| compound | space group | functional | remark | result |
|---|---|---|---|---|
| Y2ScInN4 (yttrium scandium indium nitride) | Cmmm, orthorhombic | optB88-vdW | - | volume 13.7 Å³/atom |
| Ga4PAs2Sb | P-4m2, tetragonal | r2SCAN meta-GGA | - | hole mass (harmonic mean over directions) 0.124 m_e |
| Hg4Mg3Se2Te5 | R3m, rhombohedral | HSE06 hybrid DFT | - | volume 32.7 Å³/atom |
| TiNbN2 (titanium niobium nitride) | I4_1/amd, tetragonal | HSE06 hybrid DFT | doubtful: it includes the strain energy of another functional's geometry | formation energy -1.44 eV/atom |